First-principles data

diamond-cubic Ge in Fd-3m, Fe on Ge's site, at the measured lattice, charge -2, spin 2, about D2d symmetry, nucleus: Ge with 4 Ge at 2.44 to 2.46 Å, 3.97 Å from the atom with the most spin, mean of 8 alike by PBEsol on HSE06 geometries (remark: another electronic state than HSE06's; the isotropic part lacks core polarization) => isotropic ⁷³Ge hyperfine coupling a -2.49 MHz, axial ⁷³Ge hyperfine coupling b (A∥ = a + 2b) -0.20 MHz
corundum (alumina), complex of Ge substituting for Al and N substituting for O, charge +1, spin 1/2, about C1 symmetry, nucleus: Ge with 1 N at 1.85 Å and 5 O at 1.85 to 1.99 Å, part of the defect, 1.85 Å from the atom with the most spin by DD-PBE0 on HSE06 geometries (remark: the isotropic part lacks core polarization) => isotropic ⁷³Ge hyperfine coupling a 20.2 MHz, axial ⁷³Ge hyperfine coupling b (A∥ = a + 2b) 0.39 MHz
zinc-blende SiGe, Ta substituting for Si, an ordered alloy, charge 0, spin 1/2, about D2d symmetry, nucleus: Ge with 3 Si at 2.39 to 2.40 Å and 1 Ta at 2.53 Å, 2.53 Å from the atom with the most spin, mean of 4 alike by r2SCAN on HSE06 geometries (remark: the isotropic part lacks core polarization) => isotropic ⁷³Ge hyperfine coupling a 12.0 MHz, axial ⁷³Ge hyperfine coupling b (A∥ = a + 2b) 0.53 MHz
α-quartz silica in P3_221, complex of Ga substituting for Si and Ge substituting for Si, charge 0, spin 1/2, about C1 symmetry, nucleus: Ge with 4 O at 1.71 to 1.81 Å, part of the defect, 1.81 Å from the atom with the most spin by DD-PBE0 on HSE06 geometries (remark: HSE06, which gave the structure, may spread the hole too far; the isotropic part lacks core polarization) => isotropic ⁷³Ge hyperfine coupling a 17.8 MHz, axial ⁷³Ge hyperfine coupling b (A∥ = a + 2b) 0.52 MHz
beta-silicon nitride, complex of B substituting for Si and Ge substituting for Si, charge 0, spin 1/2, about Cs symmetry, nucleus: Ge with 4 N at 1.81 to 1.89 Å, part of the defect, 1.89 Å from the atom with the most spin by HSE06 (remark: the isotropic part lacks core polarization) => isotropic ⁷³Ge hyperfine coupling a 14.8 MHz, axial ⁷³Ge hyperfine coupling b (A∥ = a + 2b) 0.61 MHz
rutile GeO2 in P42/mnm, Si on Ge's site next to a vacancy of O, charge +1, spin 1/2, about C2v symmetry, nucleus: Ge with 6 O at 1.88 to 1.93 Å, 3.41 Å from the atom with the most spin by DD-PBE0 on HSE06 geometries (remark: this charge is never the stable one; the isotropic part lacks core polarization) => isotropic ⁷³Ge hyperfine coupling a -39.1 MHz, axial ⁷³Ge hyperfine coupling b (A∥ = a + 2b) -1.49 MHz
4H-silicon carbide in P6_3mc, complex of Al substituting for Si and Ge substituting for Si, 4H polytype, charge 0, spin 1/2, on the hexagonal site of Si and the hexagonal site of Si, about C1 symmetry, nucleus: Ge with 4 C at 1.95 to 1.98 Å, part of the defect, 4.84 Å from the atom with the most spin by PBEsol on HSE06 geometries (remark: probably depends on the cell's size; the isotropic part lacks core polarization) => isotropic ⁷³Ge hyperfine coupling a 4.27 MHz, axial ⁷³Ge hyperfine coupling b (A∥ = a + 2b) -1.10 MHz
diamond (carbon), complex of a substitutional Ge impurity and interstitial C, charge -1, spin 1/2, about Cs symmetry, nucleus: Ge with 5 C at 1.80 to 2.08 Å, part of the defect, 2.43 Å from the atom with the most spin by r2SCAN on HSE06 geometries (remark: the isotropic part lacks core polarization) => isotropic ⁷³Ge hyperfine coupling a -1.48 MHz, axial ⁷³Ge hyperfine coupling b (A∥ = a + 2b) -0.21 MHz